Task: estimate the PBEsol result for MgGa2SiO6 in P-6m2 (at 1.5 GPa).
Answer: volume 9.9 Å³ per atom

Q: What does MACE-MPA-0 (machine-learned potential) give for HfSi3C4 in P-4m2 (remark: without LO-TO splitting)?
A: The top optical phonon is 746 cm⁻¹.

Q: What does HSE06 give for Ba$_2$Sn in Pnma?
A: The theoretical band gap is 0.36 eV.

Task: estimate the PBE result for lead titanium oxide in Pm-3m (on the lattice of PbHfO3).
Answer: theoretical smallest direct gap 1.725 eV

Task: estimate the PBEsol result for beta-quartz germanium oxide in P6$_2$22.
Answer: lowest optical phonon at the zone centre (negative if imaginary) -109.7 cm⁻¹

Q: What does PBE give for In$_5$AlAs$_6$ in Immm?
A: The volume is 24.5 Å³ per atom.

Task: estimate the PBE result for tantalum(V) oxide in Pmmn (remark: doubtful: it includes the strain energy of another functional's geometry).
Answer: energy of formation -2.82 eV per atom
Experiment gives Ta2O5 (β, orthorhombic) a formation enthalpy of -2047.3 kJ/mol.

Task: estimate the PBE result for titanium orthosilicate in Cmmm (-2.25% biaxial strain in the (010) plane).
Answer: lowest optical phonon at the zone centre (negative if imaginary) 124.0 cm⁻¹

Q: What does r2SCAN give for In$_2$GaAs$_3$ in I-4m2?
A: The theoretical band gap is 0.41 eV.

Task: estimate the LDA result for FeNiO2 in Fd-3m (remark: not the ground state; doubtful: it includes the strain energy of another functional's geometry).
Answer: energy of formation -0.89 eV per atom

Task: estimate the PBE+D3(BJ) result for Bi2Sb2STe5 in C2/m (remark: without LO-TO splitting).
Answer: top optical phonon 171 cm⁻¹

Q: What does r2SCAN give for Heusler FeCo2Ge in Fm-3m?
A: The mean Fermi velocity is 9.804 10⁵ m/s and the largest spin moment on one atom is 3.097 μB.

Q: What does Stillinger-Weber (force field) give for ordered Cd$_{0.8}$Zn$_{0.2}$Te in Cm (-1.5% biaxial strain in the (001) plane)?
A: The volume is 32.2 Å³ per atom.

Q: What does GW (G₀W₀@PBE) give for ScInN2 in R-3m (+1% biaxial strain in the (0001) plane)?
A: The theoretical band gap is 2.56 eV.

Task: estimate the PBE result for ZnGePSb in Pmm2.
Answer: energy of formation -0.04 eV per atom

Task: estimate the PBE result for K$_4$BiAsO$_5$ in Amm2.
Answer: density 3.468 g/cm³, mean distance to the nearest neighbour 2.238 Å, lattice constant a 6.392 Å, lattice constant b 4.175 Å, lattice constant c 18.67 Å and mean distance from the As site to its 2 nearest neighbours 1.751 Å